Computed values

Formula  Space group  System  Method  Cell volume per atom [Å3/atom]
SrCaY4O8  No. 38  -1.2% (001) biaxial strain  PET-OMAD-S (machine-learned potential)  14.0